DFT results

With MACE-MPA-0 (machine-learned potential), we obtain for cubic Tc3Ni (Pm-3m) a speed of sound (shear waves, polycrystal) of 3.297 km s⁻¹ and a Debye temperature from elastic constants of 462.3 K.